{"formula": "amorphous-phase InGaZnO4", "case": "O atom (neighbours Ga at 1.81 Å (which has 4 O), Zn at 1.96 Å (4 O), Zn at 1.96 Å (4 O); 2.81 Å from the defect) at an O vacancy (charge 0; the missing O was bonded to 1 In, 1 Ga and 2 Zn; nearest metals In at 1.7 Å, Ga at 1.7 Å, Zn at 2.4 Å, Zn at 2.8 Å and In at 3.6 Å), 1 eV broadening, energy scale calibrated to ZnO's measured peak", "xc": "r2SCAN with a full core hole", "remark": "such values missed their lab check; a learned potential made the glass", "X-ray absorption peak energy Ep (O K edge, 5th of 5 peaks) [eV]": 544.9}
{"formula": "amorphous In-Ga-Zn oxide (In:Ga:Zn = 1:1:4)", "case": "O atom (neighbours Zn at 1.90 Å (which has 3 O), Ga at 1.93 Å (5 O), In at 2.16 Å (4 O); 2.15 Å from the defect) at an O vacancy (charge +2; the missing O was bonded to 1 In and 3 Zn; nearest metals In at 1.6 Å, Zn at 2.5 Å, Zn at 2.5 Å, Zn at 2.7 Å and Ga at 3.0 Å), 1 eV broadening, energy scale calibrated to ZnO's measured peak", "xc": "r2SCAN with a full core hole", "remark": "such values missed their lab check; a learned potential made the glass", "X-ray absorption peak energy Ep (O K edge, 5th of 5 peaks) [eV]": 544.1}